Computed values

r²SCAN predicts that a (10-11) slab of Sr2Rh3Sn [R-3m] has a surface energy of 1.03 J/m2.
r²SCAN gives the (11-20) surface of wurtzite BeO [P63mc] a surface energy of 1.62 J/m2.
PBEsol gives a (411) slab of pentavanadium trisilicide [I4/mcm] a surface energy of 2.79 J/m2.
r²SCAN+rVV10 gives a (010) slab of Pb24O23S [Amm2] a surface energy of 0.79 J/m2.